Calculated properties

crystal & symmetry & case & theory & remark & result & lab value \\
\hline
HfZr2N3 & P-3m1 & - & GGA-PBEsol & - & heat of formation -1.98 eV atom⁻¹ & - \\
niggliite (PtSn) & - & - & WC & - & density of electronic states g(E) within roughly 0.2 eV on either side of the Fermi level 0.364 states/eV per atom; mean Fermi speed 9.780 10⁵ m/s & - \\
In3Al3Sb3PAs2 & Cm & - & MACE-MPA-0+D3(BJ) (machine-learned potential) & - & cell volume per atom 27.7 A^3/atom & - \\
ScSe & - & film, in (001) orientation,, thickness ≈ 8 Å, Pb substituted for the outermost Sc & LDA+SOC & - & density of electronic states g(E) within roughly 0.2 eV on either side of the Fermi level 0.378 states/eV per atom & - \\
orthorhombic CaZrSi$_2$(010) surface & Amm2 & 6.1 Å thick & GGA-PBE & - & E$_{surf}$ 1.49 J m⁻² & - \\
baddeleyite-type TiO2 & P21/c & (010) surface, 9.7 Å film & GGA-PBE & - & electron affinity (EA) 2.19 eV & TiO2 (rutile, P42/mnm): electron affinity = 4 eV (single crystal, derived from Au barrier height, assuming effective mass 9 m0, Au Schottky barrier) \\
InGaSeTe & R3m & sheet, 2 layers & PBE+D3(BJ) & doubtful & electron affinity (EA) 4.57 eV & - \\
In2SeS & R3m & sheet, 3 layers & PBE+D3(BJ) & - & energy of cleavage 0.31 J m⁻² & - \\
Ni2SiGe & Pmc21 & (010) surface, 11.5 Å film & MACE-MPA-0 (machine-learned potential) & - & E$_{surf}$ 1.86 J m⁻² & - \\
trigonal Mg$_3$O$_2$Se(11-20) surface & P-3m1 & 8.3 Å thick & GGA-PBE & doubtful: the gap is so narrow that the bands may be crossed or inverted & computed lowest direct bandgap 0.028 eV & - \\
Li4SO & P4/mmm & - & GGA-PBEsol & - & maximum zone-centre vibrational frequency of the computational cell 652.0 cm^-1 & - \\
TaVRu2 & P4/mmm & (110) surface, 6.2 Å film & GGA-PBE & - & density of electronic states g(E) within roughly 0.2 eV on either side of the Fermi level 1.039 states/eV per atom & - \\
trigonal CaMg$_2$Bi$_2$(11-20) surface & P-3m1 & 7.2 Å thick & HSE06 & - & computed lowest direct bandgap 0.819 eV & - \\
alpha-quartz SiO2 & P3121 & (0001) surface, 9.2 Å film & GGA-PBE & - & ionization potential (IP) 8.39 eV & SiO2 (amorphous): ionisation energy = 9.4 eV \\
monoclinic TiPtSTe$_3$ & Pm & - & PBE+D3(BJ) & - & lattice constant a 5.950 Å; b 3.762 Å; c 6.251 Å; density 7.829 g/cm^3; average nearest-neighbor distance 2.549 Å; conventional unit-cell parameter β 94.30 ° & - \\
BaBiO2Br & I4mm & (100) surface, 6.1 Å film & SCAN & doubtful: it includes the strain energy of another functional's geometry & E$_{surf}$ 0.81 J m⁻² & - \\